First-principles data

## CrMoB8 [C2/m], +1% biaxial strain in the (010) plane
PET-OMat-S (machine-learned potential) results
E_strain: 3.565 meV per atom
mean in-plane stress σ∥ (positive = tensile): 6.948 GPa

## MnCoNi2 [Pmmm], -2.4% biaxial strain in the (001) plane, other dimensions held
MEAM (force field) results
remark: not the ground state
E_strain: 18.81 meV per atom
mean in-plane stress σ∥ (positive = tensile): -11.79 GPa

## rutile germanium dioxide, -2% biaxial strain in the (001) plane
CHGNet 0.3.0 (machine-learned potential) results
E_strain: 8.093 meV per atom
mean in-plane stress σ∥ (positive = tensile): -6.475 GPa

## WMoTe2S2, free-standing 2D crystal, +1.2% biaxial strain in its plane
PET-OMat-S (machine-learned potential) results
E_strain: 3.698 meV per atom
avg. in-plane σ2D (tension > 0): 1.402 N/m

## SnSi3C4 [P3m1], +2.25% biaxial strain in the (0001) plane
GFN1-xTB (tight binding) results
E_strain: 17.42 meV per atom
mean in-plane stress σ∥ (positive = tensile): 10.13 GPa

## Bi2Sb2Se3Te3 [Pm], +4.5% shear strain between [100] and [010]
LDA results
E_strain: 5.911 meV per atom
σ_shear: 1.433 GPa

## ZrW3TiC5 [R3m], +2.4% biaxial strain in the (0001) plane, other dimensions held
GGA-PBEsol results
remark: doubtful
E_strain: 26.28 meV per atom

## Pb3SnSeTe3 [P4/mmm], -0.5% uniaxial strain along [110]
GFN1-xTB (tight binding) results
E_strain: 0.720 meV per atom
uniaxial normal stress (compression negative): -1.654 GPa

## MgGeTi2O6 [R3], +3% biaxial strain in the (11-20) plane
GGA-PBEsol results
E_strain: 10.40 meV per atom
mean in-plane stress σ∥ (positive = tensile): 5.192 GPa

## TiTaW2 [P-3m1], -1% uniaxial strain along [11-20]
PET-OMAD-S (machine-learned potential) results
E_strain: 0.699 meV per atom
uniaxial normal stress (compression negative): -1.377 GPa

## YCuTe2 [P3m1], +1.2% biaxial strain in the (10-10) plane
GGA-PBEsol results
E_strain: 2.265 meV per atom
mean in-plane stress σ∥ (positive = tensile): 1.139 GPa

## copper(II) chloride (CuCl2), free-standing 2D crystal, +2% biaxial strain in its plane
CHGNet 0.3.0 (machine-learned potential) results
E_strain: 3.033 meV per atom
avg. in-plane σ2D (tension > 0): 0.555 N/m